DFT results

monoclinic TlCaF5 [C2/c, monoclinic] | DFT-r2SCAN | effective mass of electrons: 0.80 m_0
Sr2HfS4 [P21/m] | r2SCAN+rVV10 | effective mass of electrons: 0.68 m_0
rhombohedral Li4NCl [R-3m, rhombohedral] | DFT-r2SCAN | effective mass of electrons: 0.45 m_0
Cs3TbDy2Se6 [C2/m] | r2SCAN+rVV10 | effective mass of electrons: 0.46 m_0
rhombohedral silver orthotellurate [R-3, rhombohedral] | DFT-r2SCAN | effective mass of electrons: 0.58 m_0
monoclinic Na2ZrSiO5 [P21/c, monoclinic] | DFT-r2SCAN | effective mass of electrons: 0.81 m_0
triclinic C20H32O2Si4 [P-1, triclinic] | r2SCAN+rVV10 | effective mass of electrons: 18.00 m_0
monoclinic AgZn3(CO3)4 [C2, monoclinic] | DFT-r2SCAN | effective mass of electrons: 6.70 m_0
RbFe2S3 [Cmcm] | DFT-r2SCAN | effective mass of electrons: 19.00 m_0
monoclinic CaCr2F10 [C2, monoclinic] | r2SCAN+U | effective mass of electrons: 29.00 m_0
triclinic C13H18ClNO [P-1, triclinic] | r2SCAN+rVV10 | effective mass of electrons: 5.20 m_0
orthorhombic RbZnO [Immm, orthorhombic] | r2SCAN+rVV10 | effective mass of electrons: 1.30 m_0
orthorhombic TlAlOS [Pca21, orthorhombic] | r2SCAN+rVV10 | effective mass of electrons: 0.62 m_0
rhombohedral K4NdDy3Te8 [R-3m, rhombohedral] | r2SCAN+rVV10 | effective mass of electrons: 0.52 m_0
monoclinic C7H7NO4S [P21/c, monoclinic] | r2SCAN+rVV10 | effective mass of electrons: 6.60 m_0
cubic Ba2GaRuO6 [Fm-3m, cubic] | DFT-r2SCAN | effective mass of electrons: 1.60 m_0
rhombohedral TiVMo2O6 [R3, rhombohedral] | r2SCAN+U | effective mass of electrons: 9.00 m_0
triclinic ordered Hf0.25Zr0.75O2 [P1, triclinic] | DFT-r2SCAN | effective mass of electrons: 2.90 m_0
monoclinic K3Np(PO4)2 [P21/m, monoclinic] | DFT-r2SCAN | effective mass of electrons: 25.00 m_0
trigonal NaTlUCl6 [P-31c, trigonal] | r2SCAN+U | effective mass of electrons: 32.00 m_0
monoclinic SrOsO5 [Cc, monoclinic] | DFT-r2SCAN | effective mass of electrons: 2.50 m_0
RbReF6 [R-3m] | DFT-r2SCAN | effective mass of electrons: 9.00 m_0
cubic CsPm3F10 [Fm-3m, cubic] | DFT-r2SCAN | effective mass of electrons: 1.90 m_0
orthorhombic GdAcO3 [Pnma, orthorhombic] | DFT-r2SCAN | effective mass of electrons: 0.38 m_0
trigonal CsAgPtF6 [P312, trigonal] | DFT-r2SCAN | effective mass of electrons: 8.60 m_0
monoclinic Ba3Ga2Bi4 [C2/c, monoclinic] | r2SCAN+rVV10 | effective mass of electrons: 0.31 m_0
triclinic Bi2Te7Cl8 [P-1, triclinic] | r2SCAN+rVV10 | effective mass of electrons: 1.10 m_0
monoclinic PrCuS2 [P21/c, monoclinic] | DFT-r2SCAN | effective mass of electrons: 0.49 m_0
BaP [P-62m] | r2SCAN+rVV10 | effective mass of electrons: 0.41 m_0
Cs3La2CeSe6 [C2/m] | r2SCAN+rVV10 | effective mass of electrons: 1.00 m_0
SrBi2Te4 [Cmcm] | r2SCAN+rVV10 | effective mass of electrons: 0.20 m_0
triclinic HgPSe2S [P-1, triclinic] | r2SCAN+rVV10 | effective mass of electrons: 0.45 m_0